Within r2SCAN, Pd2InAl (P4/mmm) is found to have an atomic volume of 15.8 Å³ per atom.
Within HSE06, as a correction to r2SCAN+rVV10, the (114) RbNaLiCuTe2 surface (P4mm) (remark: from the mean of two faces 0.3 eV apart; a learned potential puts a cut that couldn't be used 0.14 J/m² lower) is found to have an ionisation energy calculated with HSE06 of 3.55 eV and a HSE06 electron affinity of the most stable surface of 1.64 eV.
Within r2SCAN, the (0001) surface of Ba3Pd8Hg (R3m) is found to have a surface energy γ of 0.86 J m-2.
Ta35AgTe5Se5 (P4) was studied in r2SCAN+rVV10, where its formation enthalpy equals -0.14 eV atom⁻¹.
the (112) Ta2Ir2GaSb surface (I-42d) was studied in r2SCAN+rVV10 (remark: may be polar), where its surface energy γ equals 2.30 J m-2.
Within r2SCAN, Ca2MgPd2 (Immm) is found to have an atomic volume of 22.6 Å³ per atom.
Within r2SCAN, InGaO3 (C2/c) is found to have a formation enthalpy of -1.97 eV atom⁻¹.
CsTa16Si4Te16 (P422) was studied in r2SCAN+rVV10, where its net magnetization equals 0.00 Bohr magnetons per atom.
ordered Zr0.5Ti0.5Se2 (P2/m) (start: HSE06) was studied in GW (G0W0@HSE06), where its calculated bandgap equals 0.69 eV.
MgVSi2O6 (C2/c) was studied in r2SCAN, where its largest atomic magnetic moment equals 2.16 μB, its J_s equals 0.00 T and its lowest energy among non-FM spin configurations, referenced to FM equals -164 meV per magnetic atom.
Within r2SCAN+rVV10, Tm6C3Te2 (C2/m) is found to have a formation enthalpy of -0.96 eV atom⁻¹.
Within HSE06+D3, TlW2SbSe6 (Pc) is found to have a formation enthalpy of -0.46 eV atom⁻¹.
Within r2SCANh, ordered LiBa0.5Sr0.5Sb (P-3m1) is found to have a calculated bandgap of 1.44 eV.
Sr2PbBi2Si3O12 (P21/m) was studied in r2SCAN, where its formation enthalpy equals -2.56 eV atom⁻¹.
Within r2SCAN, GeOsSe (Pmn21) is found to have an atomic volume of 17.5 Å³ per atom.
Within a search for hops corrected in HSE06 (with a learned potential, which alone relaxed some or all structures), KBaScSiO5 (P63/mmc) (ion: H, by: interstitial, directions: 1) is found to have an E_m (H_i, lowest-barrier path, HSE06) of 0.43 eV.